crystal  symmetry  theory  me* [m0]
YSc2AlN4  Pmmm  TASK  0.32